Mg1 Se4 Zn3 (space group P-43m, cubic), interstitial silver atom (Ag_i), ordered phase of the alloy by r2SCAN meta-GGA -> Q_Bader(Ag), q = +1 0.18 e
B3 aluminium antimonide, interstitial silver atom (Ag_i) by r2SCAN+rVV10 (remark: the guest may have taken a host atom's site; this charge state isn't settled) -> Q_Bader(Ag), q = -1 -0.37 e
BiSbTe3 (space group P2/m), interstitial Ag, an ordered alloy by r2SCAN+rVV10 -> Q_Bader(Ag), q = +1 0.21 e